First-principles data

InGaZnO4 in a low-density amorphous state at 4.75 g/cm³, Zn atom (bonded to 4 O; 4.00 Å from the defect) at interstitial H (charge -1; as a hydroxyl; nearest metals Zn at 2.5 Å, Zn at 2.5 Å, Zn at 3.2 Å, Ga at 3.6 Å and In at 3.6 Å) | LAK on r2SCAN geometries (remark: such values missed their lab check; a learned potential made the glass; metals trap two of the electrons, and in HSE06 such forms are almost never as stable as charge +1) | ⁶⁷Zn NQCC (C_Q) 26.0 MHz